First-principles data

- Fe1 Ge1 Mg2 Rh4 in P4/mmm, tetragonal, neutral Rh-on-Mg antisite (site 1 of 2), 32-atom supercell, elemental reference states: DFT-r2SCAN formation energy 1.99 eV
- Al4 Ga3 P7 in R3, rhombohedral, neutral Ga-site vacancy, 28-atom supercell, elemental reference states: DFT-HSE06 formation energy 5.22 eV
- N2 Si1 Ti4 in Cmcm, orthorhombic, neutral Ti-on-Si antisite, 42-atom supercell, elemental reference states: vdW-DF-cx (remark: doubtful: it includes the strain energy of another functional's geometry) formation energy 3.08 eV
- P6 Pd5 Pt1 Sr4 in Immm, orthorhombic, neutral Sr interstitial, 32-atom supercell, elemental reference states: r2SCAN+SOC (remark: doubtful: it includes the strain energy of another functional's geometry) formation energy 3.34 eV
- B1 Ga1 In1 P3 in Cm, monoclinic, neutral interstitial H atom, 36-atom supercell, elemental reference states: DFT-HSE06 (remark: doubtful: it includes the strain energy of another functional's geometry) formation energy 0.62 eV
- Al3 As2 In1 P2 in P3m1, trigonal, neutral As-site vacancy (next to 3 Al and 1 In), 72-atom supercell, elemental reference states: DFT-HSE06 (remark: doubtful: it includes the strain energy of another functional's geometry) formation energy 4.32 eV
- Pt1 S2 Se4 Sn2 in P3m1, trigonal, neutral Se-site vacancy (site 2 of 4), 36-atom supercell, elemental reference states: r2SCAN+rVV10 formation energy 1.62 eV
- Rh6 V1 W1 in P-6m2, hexagonal, neutral Rh-site vacancy (site 1 of 2), 24-atom supercell, elemental reference states: DFT-r2SCAN formation energy 2.59 eV